Calculated properties

L12 NiAu3 in No. 221 / r²SCAN / E_f: 0.12 eV atom⁻¹
YIr2O6 in No. 12 / r²SCAN / E_f: -1.66 eV atom⁻¹